Simulation summary

Pd12Te5 (I4/m) / DFT (r2SCAN) / bulk modulus B 122 GPa
NiAs-type TiTe (P63/mmc), no spin / DFT (r2SCAN) / bulk modulus B 90 GPa